First-principles data

Q: What does r²SCAN give for monoclinic Li4Sr3Ti2N6 (No. 12)?
A: The calculated E_P at the smallest direct gap is 0.29 eV.

Q: What does r2SCAN+rVV10 give for monoclinic Hg3Ta2O2F8 (No. 14)?
A: The calculated E_P at the smallest direct gap is 3.91 eV.

Q: What does r2SCAN+rVV10 give for rhombohedral SnSbTe2Cl (No. 160)?
A: The calculated E_P at the smallest direct gap is 0.63 eV.

Q: What does r²SCAN give for monoclinic MgTa2O3N2 (No. 12)?
A: The calculated E_P at the smallest direct gap is 0.60 eV.

Task: estimate the r²SCAN result for rhombohedral K7SbS6 (No. 146).
Answer: calculated E_P at the smallest direct gap 0.06 eV

Q: What does r²SCAN give for cubic Ba2HfTiO6 (No. 225)?
A: The calculated E_P at the smallest direct gap is 0.00 eV.

Q: What does r2SCAN+rVV10 give for I-Cu2MoS4 (No. 121)?
A: The calculated E_P at the smallest direct gap is 0.38 eV.

Q: What does r2SCAN+rVV10 give for orthorhombic Ba5H2O2I4 (No. 63) (gap: G0W0, wavelength: 355, thickness: 500)?
A: The calculated E_P at the smallest direct gap is 0.00 eV.

Q: What does r2SCAN+rVV10 give for tetragonal ZnTe (No. 136)?
A: The calculated E_P at the smallest direct gap is 9.27 eV and the calculated offset of the absorption edge above E_g is 0.06 eV.

Task: estimate the r2SCAN+rVV10 result for trigonal Li4Mg2ON2 (No. 156).
Answer: calculated E_P at the smallest direct gap 0.60 eV

Q: What does r²SCAN give for Cs3Hg6Sn4F23 (C2/m)?
A: The calculated E_P at the smallest direct gap is 2.32 eV.

Task: estimate the r2SCAN+rVV10 result for tetragonal Rb2CdF4 (No. 139) (gap: HSE06, wavelength: 589, thickness: 500).
Answer: calculated E_P at the smallest direct gap 0.00 eV